DFT-r2SCAN predicts that rutile TiO₂ has a separation between the self-trapped electron level and the bottom of the conduction band of 0.71 eV, a self-trapping energy of the electron polaron of 0.10 eV and an E_ST (electron localised on a metal or metalloid) of 0.10 eV.
DFT-r2SCAN gives WLiNa₃O₅ (P1̄, No. 2) a separation between the self-trapped electron level and the bottom of the conduction band of 1.83 eV and a self-trapping energy of the electron polaron of 0.74 eV.
DFT-r2SCAN gives tetragonal spinel NbZnLiO₄ a separation between the self-trapped electron level and the bottom of the conduction band of 1.08 eV, a self-trapping energy of the electron polaron of 0.19 eV and an E_CBM − E_level for an electron self-trapped on niobium of 1.08 eV.
r2SCAN+rVV10 predicts that V₂Mg₃O₈ (Cmce, No. 64) has a separation between the self-trapped electron level and the bottom of the conduction band of 1.70 eV, a self-trapping energy of the electron polaron of 0.77 eV and an E_CBM − E_level for an electron self-trapped on vanadium of 1.70 eV.
DFT-r2SCAN predicts that KSnO2 (P-1) has a separation between the self-trapped electron level and the bottom of the conduction band of 1.98 eV, a self-trapping energy of the electron polaron of 0.42 eV and an E_ST (electron localised on a metal or metalloid) of 0.42 eV.
DFT-r2SCAN gives Li2Ti6O13 (C2/m) a separation between the self-trapped electron level and the bottom of the conduction band of 0.93 eV, a self-trapping energy of the electron polaron of 0.43 eV and an E_CBM − E_level for an electron self-trapped on titanium of 0.93 eV.
DFT-r2SCAN predicts that Nb₂BaO₆ (Pbam, No. 55) has a separation between the self-trapped electron level and the bottom of the conduction band of 0.98 eV, a self-trapping energy of the electron polaron of 0.20 eV and an E_CBM − E_level for an electron self-trapped on niobium of 0.98 eV.
DFT-r2SCAN predicts that BaTi4O9 (Pmmn) has a separation between the self-trapped electron level and the bottom of the conduction band of 0.96 eV, a self-trapping energy of the electron polaron of 0.24 eV and an E_CBM − E_level for an electron self-trapped on titanium of 0.96 eV.
DFT-r2SCAN gives ZrK₂O₃ (Pnma, No. 62) a separation between the self-trapped electron level and the bottom of the conduction band of 1.01 eV, a self-trapping energy of the electron polaron of 0.02 eV and an E_ST (electron localised on a metal or metalloid) of 0.02 eV.
DFT-r2SCAN predicts that SnZrSrBaO₆ (F4̄3m, No. 216) has a separation between the self-trapped electron level and the bottom of the conduction band of 1.93 eV, a self-trapping energy of the electron polaron of 0.58 eV and an E_ST (electron localised on a metal or metalloid) of 0.58 eV.
DFT-r2SCAN predicts that NdNbO4 (C2/c) has a separation between the self-trapped electron level and the bottom of the conduction band of 1.60 eV and a self-trapping energy of the electron polaron of 0.62 eV.
DFT-r2SCAN gives dolomite-type BaTiB₂O₆ (R3̄, No. 148) a separation between the self-trapped electron level and the bottom of the conduction band of 1.53 eV, a self-trapping energy of the electron polaron of 0.65 eV and an E_CBM − E_level for an electron self-trapped on titanium of 1.53 eV.
DFT-r2SCAN predicts that Al₂Ge₂O₇ (C2/c, No. 15) has a separation between the self-trapped electron level and the bottom of the conduction band of 2.26 eV and a self-trapping energy of the electron polaron of 0.06 eV.
DFT-r2SCAN predicts that β-MoZnO₄ has a separation between the self-trapped electron level and the bottom of the conduction band of 0.58 eV, a self-trapping energy of the electron polaron of 0.04 eV and an E_ST (electron localised on a metal or metalloid) of 0.04 eV.
DFT-r2SCAN gives catangasite (TaGa₃Ca₃Si₂O₁₄) a separation between the self-trapped electron level and the bottom of the conduction band of 1.91 eV, a self-trapping energy of the electron polaron of 0.59 eV and an E_ST (electron localised on a metal or metalloid) of 0.59 eV.
DFT-r2SCAN gives TiCaLi₂O₄ (I4̄2m, No. 121) a separation between the self-trapped electron level and the bottom of the conduction band of 2.12 eV, a self-trapping energy of the electron polaron of 0.96 eV and an E_ST (electron localised on a metal or metalloid) of 0.96 eV.
r2SCAN+rVV10 predicts that CdC₆H₆O₆N₂·5H₂O (C2/c, No. 15) has a separation between the self-trapped electron level and the bottom of the conduction band of 2.20 eV and a self-trapping energy of the electron polaron of 0.98 eV.
DFT-r2SCAN gives triclinic Mo₂Ag₂O₇ a separation between the self-trapped electron level and the bottom of the conduction band of 0.80 eV and a self-trapping energy of the electron polaron of 0.28 eV.
DFT-r2SCAN gives jeppeite (Ti₆K₂O₁₃) a separation between the self-trapped electron level and the bottom of the conduction band of 0.77 eV, a self-trapping energy of the electron polaron of 0.33 eV and an E_CBM − E_level for an electron self-trapped on titanium of 0.77 eV.
DFT-r2SCAN gives KRbTeO₄ (Ama2, No. 40) a separation between the self-trapped electron level and the bottom of the conduction band of 2.59 eV, a self-trapping energy of the electron polaron of 0.66 eV and an E_CBM − E_level for an electron self-trapped on tellurium of 0.00 eV.
DFT-r2SCAN predicts that B-Nb₂O₅ (C2/c, No. 15) has a separation between the self-trapped electron level and the bottom of the conduction band of 0.67 eV, a self-trapping energy of the electron polaron of 0.05 eV and an E_CBM − E_level for an electron self-trapped on niobium of 0.67 eV.
DFT-r2SCAN gives Nb₂Ca₂O₇ (Fd3̄m, No. 227) a separation between the self-trapped electron level and the bottom of the conduction band of 0.79 eV, a self-trapping energy of the electron polaron of 0.17 eV and an E_ST (electron localised on a metal or metalloid) of 0.17 eV.
DFT-r2SCAN gives NbTiBiO₆ (P1, No. 1) a separation between the self-trapped electron level and the bottom of the conduction band of 0.94 eV, a self-trapping energy of the electron polaron of 0.34 eV and an E_CBM − E_level for an electron self-trapped on titanium of 0.00 eV.
DFT-r2SCAN predicts that Zn2TiO4 (P4322) has a separation between the self-trapped electron level and the bottom of the conduction band of 1.07 eV, a self-trapping energy of the electron polaron of 0.32 eV and an E_CBM − E_level for an electron self-trapped on titanium of 1.07 eV.
DFT-r2SCAN gives Ti₃Bi₄O₁₂ (Cc, No. 9) a separation between the self-trapped electron level and the bottom of the conduction band of 0.72 eV, a self-trapping energy of the electron polaron of 0.23 eV and an E_ST (electron localised on a metal or metalloid) of 0.23 eV.
DFT-r2SCAN predicts that Nb₄Ba₅O₁₅ (P3̄m1, No. 164) has a separation between the self-trapped electron level and the bottom of the conduction band of 0.93 eV, a self-trapping energy of the electron polaron of 0.30 eV and an E_CBM − E_level for an electron self-trapped on barium of 0.00 eV.